Calculated properties

crystal	symmetry	case	functional	QS(Ir) [mm/s]	zz component of the Ir electric-field-gradient tensor in its principal axis system [×10²¹ V/m²]	(V_xx − V_yy)/V_zz at the Ir site
orthorhombic Y2RuIrGe2 (yttrium ruthenium iridium germanide)	#26	Ir-193 Moessbauer spectrometry	r2SCAN meta-GGA	1.31	8.34	0.33
tetragonal Rh-Ir-Zn compound Rh5IrZn4	#123	Ir-193 Moessbauer spectrometry	r2SCAN meta-GGA	-2.11	-13.7	0.00